DFT results

DFT (r2SCAN) run on Y2AuIn8 in P4/mmm finished: average partial charge on yttrium by Bader partitioning = 1.48 e, average partial charge on gold by Bader partitioning = -1.09 e, average partial charge on indium by Bader partitioning = -0.23 e
DFT (r2SCAN) run on Hf1 Mn1 Si1 in P4/nmm finished: average partial charge on hafnium by Bader partitioning = 1.42 e, average partial charge on manganese by Bader partitioning = 0.10 e, average partial charge on silicon by Bader partitioning = -1.52 e
DFT (r2SCAN) run on Ga4 La1 Ni1 Pd2 in R3̄m finished: perceptual lightness L* = 76, a* value = 1, color parameter b* = 1, C* = 1
DFT (r2SCAN) run on Ag1 Cl4 Cu2 Li1 in I4̄2m finished: energy separation between the two highest valence bands = 0.00 eV
r2SCAN+rVV10 run on Mo3 Se2 Te6 W1 in P3m1 finished: CBM effective mass = 0.68 mₑ
r2SCAN+U run on Cr1 Mn3 O8 in P6₃mc finished: net magnetic moment μ = 0.92 Bohr magnetons per atom
r2SCAN+rVV10 run on Cl6 Er1 Mg1 Na1 in P3̄1c finished: CBM effective mass = 2.50 mₑ
hybrid DFT (HSE06) run on C₆H₇O₂P in Pna2₁ finished: computed band gap = 5.03 eV
DFT (r2SCAN) run on Cu4 Ni4 Zn1 in I4/mmm finished: density of states at the Fermi level = 0.55 per eV per atom
r2SCAN+rVV10 run on C₁₂H₈Cl₂FeO₄S₈ in P1̄ finished: effective mass of electrons at an angle of 2° to the crystallographic a axis = 0.58 mₑ, electron effective mass m_e* (15° off the b-axis) = 22 mₑ
DFT (r2SCAN) run on Fe1 Ni1 V2 in P4/mmm finished: mean V Bader volume = 10.5 Å³, mean Fe Bader volume = 14.3 Å³, mean Ni Bader volume = 14.6 Å³
r2SCAN+rVV10 shifted to the HSE06 gap run on C12H17OP in P21 finished: refractive index at 589 nm for light polarized along b = 1.66, refractive index at 589 nm in a direction 19° from the a axis = 1.71, principal index of refraction at λ = 589 nm with vibration direction 29° from c = 1.80
DFT (r2SCAN) run on Co3PdAl4 in P4/mmm finished: unscreened free-electron (Drude) plasma energy = 4.21 eV, energy of the lowest plasmon mode = 19.22 eV, absorptance averaged over the solar spectrum in the opaque limit = 46 %, light transmittance τ_v of a 10 nm layer = 36 %, ⟨ε_2^inter⟩ (800–2500 nm) = 25
r2SCAN+rVV10 run on K2 S3 Ti1 in C2/c finished: electron m* (∥ c) = 0.42 mₑ, electron effective mass m* parallel to the reciprocal axis a* = 7.2 mₑ, electron effective mass along the b axis = 15 mₑ
DFT (r2SCAN) run on Hf3 N2 Sc1 in P3̄m1 finished: reflection dip wavelength λ_dip = 730 nm, dip reflectance = 36 %
DFT (r2SCAN) run on As1 P1 Pd2 Sr1 in I4mm finished: plasma frequency = 4.86 eV, rms Fermi velocity ⟨v_F²⟩^(1/2) = 6.78 ×10⁵ m/s, interconnect figure of merit ρλ = 14.3 ×10⁻¹⁶ Ω m², min. plasma freq. = 4.37 eV, maximum Drude plasma frequency = 5.72 eV, figure of merit ρλ along the optimal transport axis = 10.9 ×10⁻¹⁶ Ω m²